With DFT (r2SCAN), we obtain for As-site P (next to 3 As, 2 Mo and 1 V) in MoVAs4 (Cm, No. 8) (1-in-24 replacement) a N(E) within ~0.4 eV of E_F of 0.423 states/eV per atom.
Calculations on Hf-site Ta in a sheet of HfSHBr (1-in-9 replacement) with DFT-LDA (remark: doubtful) yield a work function of 4.94 eV.
With DFT (PBEsol), we obtain for the (100) surface plane of La2Mg5Ca (I4/mmm, No. 139) (slab thickness = 12.4 Å) a N(E) within ~0.2 eV of E_F of 0.970 states/eV per atom.
With SevenNet-l3i5 (machine-learned potential), we obtain for Ca4Ag4BiSb3 (Pm) a V/N of 25.9 Å³ per atom.
With PBEsol+D3, we obtain for the (001) surface plane of AuCsTeSe2 (C2/c, No. 15) (slab thickness = 10.9 Å) an electron affinity (EA) of 3.34 eV.
Calculations on the (100) surface plane of Au5Hf (C2/m, No. 12) (slab thickness = 4.4 Å) with DFT (r2SCAN) yield a work function of 4.77 eV.
Calculations on a neutral C-on-Bi antisite in MgLa2CBi (P4/mmm, No. 123) (40 atoms per supercell) with hybrid DFT (HSE06) (remark: doubtful) yield a N(E) within ~0.4 eV of E_F of 0.313 states/eV per atom.
With MS2, we obtain for Y-site Ca (site 1 of 2) in Sc3Y2LaO9 (P1, No. 1) (1-in-4 replacement) a net magnetic moment of the simulation cell (spin only) of 1 Bohr magnetons and a largest on-site spin moment of 0.529 Bohr magnetons.